According to PBEsol on HSE06 geometries, the Zn_Ga–Hᵢ complex in monoclinic Ga1 In1 O4 Zn1 [P2/m] (row-ordered Ga/Zn, q = +1, S = 1/2, approximately C1 symmetry) has a net spin on all the Ga atoms of -0.01 electrons, a net spin on all the H atoms of 0.00 electrons, a net spin on all the In atoms of 0.00 electrons, a net spin on all the O atoms of 0.89 electrons and a net spin on all the Zn atoms of 0.12 electrons.
According to PBEsol on HSE06 geometries, the Mg_Ga defect in β-Ga₂O₃ [C2/m] (defect charge +1, spin quantum number 1, Ga lattice site coordinated to 6 O, ⟨d⟩ = 2.00 Å, point symmetry approx. C1) has a net spin on all the Ga atoms of -0.03 electrons, a net spin on all the Mg atoms of -0.01 electrons and a net spin on all the O atoms of 2.04 electrons.